formula; space group; system; theory; remark; result
hydroxylated wurtzite ZnO(0001), with 5.6 bridging OH per nm²; -; reaction OH* + phenol → OPh* + H2O (surface group's replacement), 1.08 nm² cell; RPBE//r²SCAN+rVV10; "not checked against measurements; no saddle was found; the barrier from the intact adsorbed state is unknown; the polar slab has an unscreened field; the product isn't quite the equation's"; overall energy barrier including desorption (largest rise from any state to a later one) 0.76 eV
trigonal intermetallic Ni2Al3; P-3m1; Cd diffusing by the vacancy mechanism, substitutional on the Al site, paired with an Al vacancy, chemical potentials limited by the elemental phases or spontaneous vacancy formation, competing compounds neglected; PBEsol on r²SCAN geometries; "the same calculation in r2SCAN missed its lab check; an upper bound; diffusion in real samples may be far faster"; "Q with thermal equilibrium vacancies (Ni-rich limit) 2.69 eV; Q with thermal equilibrium vacancies (Al-rich limit) 3.73 eV"
cubic metallic rhodium (Rh); Fm-3m; kink in a step parallel to the [1-10] direction on the (110) facet, from the unreconstructed (15 17 -3) vicinal surface, kink spacing 8.0 Å, terrace width 10.1 Å; RPBE on rescaled PBEsol geometries; "the same calculation in r2SCAN+rVV10 missed its lab check; not converged with the slab's thickness or the k-mesh"; "estimated mean separation of thermally excited kinks (25 °C, independent-kink approximation) 1300 nm; estimated mean separation of thermally excited kinks (200 °C, independent-kink approximation) 43 nm; estimated mean separation of thermally excited kinks (400 °C, independent-kink approximation) 8.0 nm"
aluminium arsenide (AlAs); -; S at an interstitial site (S_i), ground-state configuration along the migration path; DFT (PBEsol); not checked against measurements; "minimum principal component of the elastic dipole tensor for q = 0 (positive = expansive) 3.2 eV; intermediate eigenvalue of the elastic dipole tensor in charge state 0 (positive for lattice expansion) 6.9 eV; elastic dipole tensor, max. principal value (q = 0, > 0 for expansion) 15.2 eV"
gas-phase reaction of the rhodium amidinate complex Rh(Me-amd)(CO)2 with atomic chlorine to form Rh(CH3NC(CH2)NCH3)(CO)2 and HCl; -; Me-amd: N,N'-dimethylacetamidinate; ωB97M-V//ωB97X-D3(BJ); this method missed its lab check on transition metals' reaction enthalpies; "H(products) − H(reactants) at 298 K -26.8 kJ mol⁻¹; Gibbs free energy of the products relative to the reactants at 100 °C and 1 bar -34.5 kJ mol⁻¹; Gibbs free energy of the products relative to the reactants at 200 °C and 1 bar -37.2 kJ mol⁻¹; Gibbs free energy of the products relative to the reactants at 300 °C and 1 bar -40.0 kJ mol⁻¹; Gibbs free energy of the products relative to the reactants at 400 °C and 1 bar -43.0 kJ mol⁻¹"
RuCl2(CO)3 on the (0001) surface of ruthenium precovered with 3.9 chlorine atoms per nm²; -; in-plane cell area 1.02 nm²; RPBE//rev-vdW-DF2; "the same calculation in rev-vdW-DF2 missed its lab check on clean surfaces; the layer rearranges into a higher form than its reference, and a lower one may exist; an adsorbed state may be short-lived; it may split as it lands"; E_ads − E_ads(clean surface), positive if weaker 1.07 eV
a free-standing (010) film of 6 cation layers cut from antipolar orthorhombic (Pbca) HfO2; -; indexed on a 10.0 × 5.2 × 5.0 Å cell, with 2 × (O replaced by NH) on each face per 50 Å² cell; r²SCAN+rVV10; "the same calculation in HSE06 missed its lab check; sensitive to the arrangement of H; the k-mesh can miss a band edge"; mean bulk-based ionization potential (IP) of the top and bottom surfaces 7.95 eV
homogeneous gas-phase protolytic reaction between Ta(NH2)I4 and NH3 producing Ta(NH2)2I3 and HI; -; -; PBE0-D3(BJ)//ωB97X-D3(BJ); the same calculation in ωB97M-V missed its lab check on activation energies; H(TS) − ΣH(isolated starting reactants) at 298 K for step 2 of 2 on the singlet path 9.5 kJ mol⁻¹
hydroxylated (001) surface of anatase TiO2 with 4.7 terminal OH groups per nm²; -; "surface O atom (bonded to O and 2 Ti; 1.5 Å below the adsorbate-free surface's top heavy atom) beside reacted XeF2 (split into Xe (with no bond to the surface) and 2 × F (on Ti)), θ = 0.78 nm⁻²"; r²SCAN+rVV10; "the real surface's full reconstruction is left out; other products may be lower"; "bond length d(O-O) 1.44 Å; distance from O to its nearest bonded Ti neighbour 1.87 Å; O-Ti bond length (max) 2.39 Å"
HfS2 (P-3m1) with V on 4.17% of the Hf sites (6.2×10²⁰ cm⁻³); -; bulk layered crystal, periodic array of neutral dopants, at the undoped r2SCAN+rVV10 lattice, no spin-orbit coupling; r²SCAN on r²SCAN+rVV10 geometries; not checked against measurements; "conduction-band velocity normalised to the undoped value, after correction for supercell folding, at the energy to which one electron per dopant would fill the band 0.95; unfolded conduction band (CB) weight at the Fermi level for an electron density equal to the dopant density 73 %; V-derived fraction of the conduction band (CB) at the nominal Fermi level for one electron per impurity 8.6 %; contribution of the replaced host atom to the conduction band before doping, at the Fermi level for one electron per dopant 3.4 %"
diamond-cubic Ge; Fd-3m; Cd on Ge's site, at the measured lattice, charge -1, spin 1/2, about Cs symmetry, nucleus: Cd with 4 Ge at 2.51 to 2.58 Å, part of the defect, 2.58 Å from the atom with the most spin; HSE06 hybrid DFT; "probably depends on the cell's size; sensitive to the k-mesh; rough, as it's sensitive to the k-mesh; the isotropic part lacks core polarization"; "¹¹¹Cd isotropic hyperfine coupling constant 96.3 MHz; axial hyperfine parameter b of ¹¹¹Cd (defined by A∥ = a + 2b) -50.1 MHz"
hexagonal rhenium (Re); P63/mmc; Ir_Re at the (0001) I2 stacking fault; r2SCAN meta-GGA; -; "Bader charge of Ir at the site nearest the fault plane -0.79 e; distance between iridium and its closest atom, for Ir on the site nearest the fault plane 2.732 Å; Bader charge of Ir far from the fault -0.79 e; Ir nearest-neighbour distance far from the fault plane 2.719 Å; ΔV_rel at a site remote from the fault plane -0.9 Å^3"